{"formula": "Fe5Co3Ni6", "sg": "Cm", "xc": "GGA-PBEsol", "volume [Å³/atom]": 10.7}
{"formula": "MgCd3O4", "sg": "P-4m2, no. 115", "xc": "GGA-PBEsol", "volume [Å³/atom]": 14.9}
{"formula": "SbSe2", "sg": "C2/m, no. 12", "case": "-2% (001) biaxial strain", "xc": "rVV10", "volume [Å³/atom]": 28.1}
{"formula": "Ga3AlPAs3", "sg": "P3m1, no. 156", "xc": "CHGNet 0.3.0 (machine-learned potential)", "volume [Å³/atom]": 22.9}